Computed values

Within r2SCAN+rVV10, LaCuSe2 in P21/c is found to have a calculated density of 6.52 g/cm³, a decomposition energy ΔE_d (compound minus competing phases) of -13 meV per atom and a cohesive energy E_c of 4.99 eV/atom. As measured, it has a density of 6.65 g/cm³ (monoclinic, X-ray). Within learned potential, on a structure that it relaxed and DFT didn't, the (310) surface of Ni2FeO4 in Fd-3m (slab: large) is found to have a ML-potential ΔE_ads(H₂O) on the ML-relaxed, not DFT-relaxed, structure of -0.92 eV and a ΔΔE_ads(H₂O − NH₃) (relaxed and evaluated with the same ML potential, not DFT-relaxed) of 0.311 eV. Co₄Ga₃Ge in R-3m was studied in r2SCAN, where its calculated density equals 9.16 g/cm³, its decomposition energy ΔE_d (compound minus competing phases) equals 42 meV per atom, its cohesive energy E_c equals 4.04 eV/atom and its N(E_F) equals 0.28 per eV per atom. Within r2SCAN, HfZrCuSi₄ in Cmcm is found to have a volume of 15.7 Å3/atom.